First-principles data

1. N occupying the oxygen site in underdense a-InGaZnO$_4$ (ρ = 4.75 g cm⁻³), O site with Ga–O = 1.80 Å and Zn–O = 1.91, 2.10 Å before defect formation: DFT-HSE06 (remark: a learned potential made the glass; not checked against measurements, and a related check on crystals missed; one site in one model) ΔE$_{rxn}$ of O vacancy filling (½N$_2$ reference, charge 0 → -1, E$_F$ = E$_C$, negative when favored) 0.69 eV, ΔE$_{rxn}$ of O vacancy filling (½N$_2$ reference, charge +2 → -1, E$_F$ = E$_C$, negative when favored) -1.37 eV
2. α-cristobalite SiO2(101) with 4.9 single silanols per nm², reaction O-AlMe2* + H2O → O-AlMe(OH)* + CH4 (co-reactant's ligand exchange; following O-H* + AlMe3 → O-AlMe2* + CH4; the grafted Al is bonded to one O and one OH of the surface), 1.63 nm² cell: RPBE//r2SCAN+rVV10 (remark: r2SCAN+rVV10 missed its lab check on barriers) surface reaction barrier from the adsorbed reactant, E$_{act}$ 0.90 eV, E$_{TS}$ relative to separated reactants 0.17 eV, activation energy of the reverse reaction starting from the adsorbed products 1.21 eV
3. single Mn adatom on the Ru(0001) surface: r2SCAN+rVV10 d$_{min}$(adatom–Ru) at the saddle point of the lowest-energy hopping path 2.48 Å, saddle-point height over the outermost atom of the clean surface, lowest-energy hopping path 2.04 Å, Bader charge at the saddle point for the most favorable hop 0.60 e, adatom spin moment magnitude (Hirshfeld) at the lowest-barrier hopping saddle point 4.55 μB
4. bare monoclinic HfO2(001), surface Hf atom (bonded to 5 O, and to N of the adsorbate; 0.8 Å below the adsorbate-free surface's top heavy atom) beside intact adsorbed aniline, coverage 0.95 per nm²: PBEsol ΔSCF on r2SCAN+rVV10 geometries (remark: its lab check passed, but had no case like this; the surface is metastable, as it has a lower form; its calibration, in a metal, may not carry over; less sure for a transition metal in a compound) Hf 4f7/2 binding energy (referenced to the vacuum level of the adsorbate-free surface, calibrated to one measured line) 21.71 eV
5. Si(100)-(2×1) with the dangling bond of every dimer atom saturated by one F, surface Si atom (bonded to 3 Si, and to Cl of the adsorbate; 1.5 Å below the adsorbate-free surface's top heavy atom) beside reacted HfCl4 (split into Cl3FHf (with F from the slab, on F) and Cl (on Si)), coverage 0.85 × 10¹⁴ cm⁻²: HSE06 ΔSCF on r2SCAN+rVV10 geometries (remark: its lab check passed, but had no case like this; other products may be lower) Si 2p3/2 binding energy (referenced to the vacuum level of the adsorbate-free surface, calibrated to one measured line) 106.53 eV, ΔE$_B$(Si 2p3/2) relative to the substrate line 0.81 eV